MgN5Ti4 (Immm, #71)
functional: PET-MAD-S 1.6 (machine-learned potential)
ΔE_f: -1.8 eV/atom

Co2Fe7Mn3Pd2 (P4mm, #99)
functional: SevenNet-l3i5 (machine-learned potential)
lowest zone-center optical phonon frequency (negative if imaginary): 43.44 1/cm

KSbN2 (Fd-3m)
functional: r2SCAN0
computed band gap: 2.5 eV

Au2LiMn (Fm-3m, #225), parallel (FM) spin order
functional: PBEsol
total magnetic moment per atom: 1.1 μB per atom